First-principles data

La4Pt2Pd2As3P in C2 by PBEsol → total energy with respect to the Imm2-ordered phase -7.058 meV atom⁻¹
Cu7In intermetallic in Fm-3m by MS1 → formation energy per atom 0.04 eV atom⁻¹